Simulation summary

formula & system & theory & remark & result \\
\hline
α-cristobalite SiO2(101) with 4.9 single silanols per nm² & reaction O-H* + SiMe2(OMe)2 → O-SiMe2(OMe)* + MeOH (first ligand exchange), 1.63 nm² cell & HSE06-D3(BJ)//r2SCAN+rVV10 with a ωB97M-V cluster correction & not checked against measurements & reactant adsorption energy (negative if bound) -0.99 eV; reaction energy from separated reactants to separated products -0.59 eV; ΔE (separated reactants → adsorbed products, before desorption) -1.21 eV; energy change on desorption of the product molecule (adsorbed → gas) 0.62 eV \\
bare GaSb(110) & reaction Sb(CH3)3(g) → Sb(CH3)2* + CH3* (dissociative adsorption; Sb(CH3)2 goes to the Sb atom and CH3 to the Ga atom) at two bonded surface atoms (bare Ga and bare Sb), in-plane supercell area 1.58 nm² & rev-vdW-DF2//r2SCAN+rVV10 & not checked against measurements & adsorption energy before reaction (negative if bound) -0.85 eV; E_rxn (product vs. separated reactants) -1.13 eV \\
otherwise clean InSb(110) surface & reaction PH3(g) + Cl* → PH2* + HCl(g) (exchange with a surface group; the molecule's H atom bonds to the surface group's Cl atom, and the rest of the molecule stays on the surface) at a surface In atom, adjacent Sb-H group, surface supercell of 1.80 nm² & r2SCAN+rVV10 & not checked against measurements & adsorption energy before reaction (negative if bound) -0.84 eV; reaction energy from separated reactants to separated products 0.99 eV; best-site reaction energy including product desorption, from separated reactants to separated products (best of the sites found) 0.77 eV; reaction energy ΔE, separated reactants → adsorbed products (before desorption) 0.42 eV; energy needed to release the adsorbed product into the gas phase 0.58 eV \\
AlN(10-10) surface, no adsorbates or surface termination groups & reaction N2H4 → NHNH2* + H* (dissociative adsorption), in-plane supercell area 0.93 nm² & r2SCAN+rVV10 & not checked against measurements & adsorption energy before reaction (negative if bound) -2.67 eV; E_rxn (product vs. separated reactants) -3.31 eV; ΔE_rxn from the separated reactants to the product, at the most favourable site found -3.69 eV \\
bare bixbyite Y2O3(111) & etch step CH3Cl(g) → CH3 (on 1 O) + Cl (on 3 Y) (CH3Cl breaking its C-Cl bond), 1.94 nm² cell & RPBE//r2SCAN+rVV10 & not checked against measurements & reactant adsorption energy (negative if bound) -0.25 eV; energy of reaction (infinitely separated reactants to product) -2.19 eV \\
β-ZrF4(100) & ligand transfer F* + B(CH3)3 → CH3* + BF(CH3)2, which hands CH3 to a top Zr atom (originally bonded to 6 F), 1.54 nm² cell & ωB97M-V//r2SCAN+rVV10 & not checked against measurements & adsorption energy before reaction (negative if bound) -0.34 eV; reaction energy from the separated reactants to the separated products 0.75 eV; reaction energy before product desorption, relative to the separated reactants -0.11 eV; energy of the desorbed gaseous product relative to its adsorbed state 0.87 eV \\
H-covered Ge(001)-2×1 & reaction SiH4(g) + H* → SiH3* + H2(g) (exchange with a surface group; the molecule's Si atom gives one of its own H atoms to the leaving group, and takes the surface's) at a surface Sn atom next to Ge, in-plane supercell area 2.56 nm² & ωB97M-V//r2SCAN+rVV10 & not checked against measurements & adsorption energy before reaction (negative if bound) -0.26 eV; reaction energy from separated reactants to separated products -0.27 eV; reaction energy ΔE, separated reactants → adsorbed products (before desorption) -0.34 eV; energy needed to release the adsorbed product into the gas phase 0.08 eV \\
(0001) LaF3 & ligand transfer F* + AlCl(CH3)2 → CH3* + AlFCl(CH3), which hands CH3 to a top La atom (originally bonded to 9 F; already with 1 CH3 in place of as many F), 1.33 nm² slab cell & r2SCAN+rVV10 & not checked against measurements & adsorption energy before reaction (negative if bound) -1.90 eV; reaction energy before product desorption, relative to the separated reactants -0.34 eV \\
a-GaF3 & ligand transfer F* + Hacac → acac* + HF, which hands acac to a top Ga atom (originally bonded to 5 F), 1.39 nm² slab cell & RPBE//r2SCAN+rVV10 & not checked against measurements; one site of one small amorphous model & adsorption energy before reaction (negative if bound) -0.31 eV; ΔE (separated reactants → separated products, most stable surface structure found) -0.29 eV \\
pristine β-Si3N4(10-10) & etch step HF(g) → F (on 1 Si) + H (on 1 N), with the surface's N-Si parted (HF splitting its H-F bond, starting over Si and N), A_cell = 1.32 nm² & r2SCAN+rVV10 & not checked against measurements & reactant adsorption energy (negative if bound) -0.71 eV; energy of reaction (infinitely separated reactants to product) -2.75 eV \\
amorphous-phase Al2O3 with a clean, unfunctionalized surface & etch step CH3F(g) → CH3 (on 1 O) + F (on 1 Al), with the surface's O-Al and O-Al formed, and O-Al parted (CH3F breaking its C-F bond), A_cell = 1.11 nm² & r2SCAN+rVV10 & not checked against measurements; one patch of a glass that a learned potential made & reactant adsorption energy (negative if bound) -0.96 eV; energy of reaction (infinitely separated reactants to product) -2.12 eV \\
Ge(111) with one F on each top Ge atom & etch step (*Ge)3GeF + MeOH(g) → (*Ge)3Ge(OCH3) + HF(g) (MeOH replacing F), 1.25 nm² slab cell & rev-vdW-DF2//r2SCAN+rVV10 & not checked against measurements & adsorption energy before reaction (negative if bound) -0.59 eV; reaction energy from the separated reactants to the separated products -0.07 eV; reaction energy before product desorption, relative to the separated reactants -0.47 eV; energy of the desorbed gaseous product relative to its adsorbed state 0.41 eV \\
(110) ZnF2 & ligand transfer F* + Si(CH3)3(NMe2) → NMe2* + SiF(CH3)3, which hands NMe2 to a top Zn atom (originally bonded to 5 F), 1.65 nm² slab cell & r2SCAN+rVV10 & not checked against measurements & adsorption energy before reaction (negative if bound) -1.70 eV; reaction energy from the separated reactants to the separated products 0.05 eV; reaction energy before product desorption, relative to the separated reactants -0.56 eV; energy of the desorbed gaseous product relative to its adsorbed state 0.60 eV; ΔE (separated reactants → separated products, most stable surface structure found) -0.15 eV \\
fluorinated monoclinic ZrO2(-111), with 18.0 F per nm² & ligand transfer F* + In(CH3)3 → CH3* + InF(CH3)2, which hands CH3 to a top Zr atom (originally bonded to 5 F and 3 O), 1.33 nm² cell & RPBE//r2SCAN+rVV10 & not checked against measurements; the starting site has a lower form; the surface is metastable, as it has a lower form & adsorption energy before reaction (negative if bound) 0.31 eV; reaction energy from the separated reactants to the separated products 1.09 eV; reaction energy before product desorption, relative to the separated reactants 0.72 eV; energy of the desorbed gaseous product relative to its adsorbed state 0.37 eV \\
hydroxylated anatase-phase TiO2 (001), terminal OH site density 4.7 per nm² & reaction O-H* + AlCl3 → O-AlCl2* + HCl (first ligand exchange), in-plane supercell area 1.28 nm² & HSE06-D3(BJ)//r2SCAN+rVV10 & not checked against measurements & adsorption energy before reaction (negative if bound) -2.38 eV; reaction energy from separated reactants to separated products -1.72 eV; reaction energy ΔE, separated reactants → adsorbed products (before desorption) -2.08 eV; energy needed to release the adsorbed product into the gas phase 0.35 eV \\
hydroxylated β-Ga2O3(010), with 5.8 terminal OH and 5.8 bridging OH per nm² & reaction O-H* + ZnCl2 → O-ZnCl* + HCl (first ligand exchange), 1.37 nm² cell & ωB97M-V//r2SCAN+rVV10 & not checked against measurements & adsorption energy before reaction (negative if bound) -1.92 eV; best-site reaction energy including product desorption, from separated reactants to separated products (best of the sites found) -0.97 eV \\
bare tetragonal W2N(001), of the β-Mo2N type & etch step HF(g) → F (on 1 W) + H (on 1 N) (HF splitting its H-F bond, starting over W and N), 1.46 nm² cell & RPBE//r2SCAN+rVV10 & not checked against measurements; its electronic state is in doubt; the surface is metastable, as it has a lower form & adsorption energy before reaction (negative if bound) -0.10 eV; product energy with respect to the separated reactants -1.29 eV \\
uncovered Co(0001) surface & reaction SiMe3(NMe2) → SiMe3* + NMe2* (dissociative adsorption), in-plane supercell area 0.84 nm² & r2SCAN+rVV10 & not checked against measurements & adsorption energy before reaction (negative if bound) -1.08 eV; E_rxn (product vs. separated reactants) -1.18 eV \\
H-covered diamond(111) & reaction Cl(g) + H* → HCl(g) (abstraction by a radical) at a surface C atom, 0.88 nm² cell & rev-vdW-DF2//r2SCAN+rVV10 & not checked against measurements & adsorption energy before reaction (negative if bound) -1.31 eV; reaction energy from separated reactants to separated products -0.15 eV \\
bare GaN(10-10) & reaction SiH3(NiPr2) → SiH3* + NiPr2* (dissociative adsorption), A_cell = 0.99 nm² & HSE06-D3(BJ)//r2SCAN+rVV10 & not checked against measurements & reactant adsorption energy (negative if bound) -1.54 eV \\
bare GaAs(110) & reaction SiH4(g) → SiH3* + H* (dissociative adsorption; SiH3 goes to the As atom and H to the Ga atom) at two top atoms that face each other across a trough (bare Ga and bare As), in-plane supercell area 1.35 nm² & RPBE//r2SCAN+rVV10 & not checked against measurements & adsorption energy before reaction (negative if bound) 0.15 eV; E_rxn (product vs. separated reactants) 0.37 eV \\
α-AlF3(01-12) at its sixfold site & ligand transfer F* + TiCl4 → Cl* + TiFCl3, which hands Cl to a top Al atom (originally bonded to 6 F; already with 1 Cl in place of as many F), 1.92 nm² cell & r2SCAN+rVV10 & not checked against measurements & adsorption energy before reaction (negative if bound) -1.63 eV \\
uncovered Cu2O (111) crystal face & etch step CF4(g) → CF3 (near the surface, with no covalent bond to it) + F (on 1 Cu), with the surface's Cu-Cu and Cu-Cu formed (CF4 breaking its C-F bond), A_cell = 1.24 nm² & HSE06-D3(BJ)//r2SCAN+rVV10 & not checked against measurements; the surface is metastable, as it has a lower form & reactant adsorption energy (negative if bound) -0.18 eV \\
(100) LiF & ligand transfer F* + AlF(CH3)2 → CH3* + AlF2(CH3), which hands CH3 to a top Li atom (originally bonded to 5 F), 1.18 nm² slab cell & rev-vdW-DF2//r2SCAN+rVV10 & not checked against measurements & adsorption energy before reaction (negative if bound) -1.30 eV; reaction energy from the separated reactants to the separated products 1.62 eV \\
amorphous Si2N2O terminated with 1.7 NH2, 3.4 OH and 3.4 NH groups per nm² & etch step (*NH)2(*O)SiF + HF(g) → (*NH)2SiF2 + *OH (HF breaking the Si-O back bond), starting coordination of the Si site: 1 F at 1.59 Å + 1 O at 1.64 Å + 2 N at 1.69, 1.71 Å, scissile bond 1.64 Å, A_cell = 1.18 nm² & RPBE//r2SCAN+rVV10 & not checked against measurements; one patch of a glass that a learned potential made; one site of one small amorphous model; the surface is metastable, as it has a lower form & reactant adsorption energy (negative if bound) -0.57 eV \\
bare Cu(110) & etch step CHF3(g) → CHF2 (on 2 Cu) + F (on 2 Cu) (CHF3 breaking its C-F bond), 1.08 nm² cell & rev-vdW-DF2//r2SCAN+rVV10 & not checked against measurements & adsorption energy before reaction (negative if bound) -0.13 eV; product energy with respect to the separated reactants -0.26 eV \\
otherwise clean GaN(10-10) & reaction NH3(g) + CH3* → NH2* + CH4(g) (exchange with a surface group; the molecule's H atom bonds to the surface group's C atom, and the rest of the molecule stays on the surface) at a surface In atom next to N, a neighbouring N bears H, 1.32 nm² cell & RPBE//r2SCAN+rVV10 & not checked against measurements & adsorption energy before reaction (negative if bound) -0.93 eV; reaction energy from separated reactants to separated products -0.52 eV; reaction energy ΔE, separated reactants → adsorbed products (before desorption) -0.41 eV; energy needed to release the adsorbed product into the gas phase -0.11 eV \\
InN (0001) face covered with adsorbed hydrogen & reaction B(C2H5)3(g) + H* → B(C2H5)2* + C2H6(g) (exchange with a surface group; the molecule's C atom bonds to the surface group's H atom, and the rest of the molecule stays on the surface) at a surface In atom, 3/4 ML H, 1.30 nm² supercell & r2SCAN+rVV10 & not checked against measurements & adsorption energy before reaction (negative if bound) -0.72 eV; reaction energy from separated reactants to separated products -0.27 eV; reaction energy ΔE, separated reactants → adsorbed products (before desorption) -0.45 eV; energy needed to release the adsorbed product into the gas phase 0.19 eV \\
(100)-(2×1) Si0.5Ge0.5 with one Cl on each dimer atom & etch step (*Si)GeCl3 + H(g) → *Si• + GeHCl3(g) (H• breaking the last Ge-Si back bond, from the Ge side; once the site has reacted with 2 Cl2), site with one Ge atom initially bonded to three Cl (2.17, 2.17, 2.17 Å) and one Si (2.52 Å), 1.22 nm² surface cell & HSE06-D3(BJ)//r2SCAN+rVV10 & not checked against measurements; includes the strain of a crowded layer; one random arrangement of the alloy & adsorption energy before reaction (negative if bound) -0.02 eV; energy of the separated products relative to the separated reactants, at the most favourable site found -2.74 eV \\
H-terminated Si(001)-(2×1) except at the reaction site & reaction SiH2I2(g) → SiH2I* + I* (dissociative adsorption) at neighbouring atoms of two dimers in one row (bare Si and bare Si), in-plane supercell area 2.36 nm² & RPBE//r2SCAN+rVV10 & not checked against measurements & adsorption energy before reaction (negative if bound) 0.14 eV; E_rxn (product vs. separated reactants) -1.88 eV \\
uncovered Pt(111) surface & reaction CoCp(CO)2 → Co(C5H5)(CO)* + CO* (dissociative adsorption), in-plane supercell area 1.07 nm² & RPBE//r2SCAN+rVV10 & not checked against measurements; its electronic state is in doubt & adsorption energy before reaction (negative if bound) -0.86 eV \\
clean wurtzite ZnO(10-10) surface & ligand transfer O* + TaF5 → O-TaF4* + F*, which hands F to a top Zn atom (originally bonded to 3 O), 1.34 nm² slab cell & ωB97M-V//r2SCAN+rVV10 & not checked against measurements & adsorption energy before reaction (negative if bound) -3.26 eV; product energy with respect to the separated reactants -2.23 eV; ΔE (separated reactants → product, best site) -2.79 eV \\